First-principles data

- Ge3Si3N8 (space group P-6), Al substituting for Ge, 8.33% Al: GGA-PBEsol (remark: doubtful: the moment doesn't fit the electron count, so bands are partly filled on this k-mesh) net spin magnetisation per cell 0.561 μB, largest local magnetic moment (spin contribution) 0.147 μB
- 1H-CaAlSi, (11-20) face, 16.8 Å film: GGA-PBE WF 4.12 eV
- GaBi (space group P4/nmm), (001) surface, 18.8 Å film: LDA (remark: doubtful: it includes the strain energy of another functional's geometry) E_surf 0.35 J/m^2
- In4GaAs2Sb3 (space group Cm, #8), (010) face, 4.4 Å film: PBEsol+D3 CBM depth below vacuum 3.55 eV
- TiTaSi2 (space group R-3m, #166), (11-20) face, 7.2 Å film: r²SCAN (remark: doubtful: it includes the strain energy of another functional's geometry) E_surf 1.91 J/m^2
- MgZn2O3 (space group P2/m): GGA-PBE lattice parameter a 5.270 angstrom, length of lattice vector b 3.049 angstrom, unit cell dimension c 7.456 angstrom
- W3Mo2Ge4Si6 (space group I4mm, #107): LDA density of states within about 0.4 eV of the Fermi energy 0.207 states/eV per atom
- Al2Cu, film, in (110) orientation,, about 12 Å thick, with Sn for the outermost Al: revPBE density of states within about 0.2 eV of the Fermi energy 0.317 states/eV per atom
- CdAg (space group P-6m2, #187), (11-20) face, 10.5 Å film: PBE+D3 (remark: doubtful) density of states within about 0.2 eV of the Fermi energy 0.340 states/eV per atom
- CsCl-type CoAl, Ga_Al defect, 1 in 16: GGA-PBEsol lattice parameter a 2.824 angstrom, average nearest-neighbor distance at the 8-coordinate dopant site 2.444 angstrom, atomic volume change ΔΩ/Ω_0 0.097 %
- Ga5AlSb6 (space group P3m1, #156), neutral Va_Ga defect (site 1 of 5), 36-atom cell: r²SCAN largest local magnetic moment (spin contribution) 0.123 μB
- TiNiAl2 (space group I4/mmm): MEAM (force field) (remark: doubtful: it relaxed to a cell whose proportions differ from the given one's by over 8%) average volume per atom 15.0 A^3/atom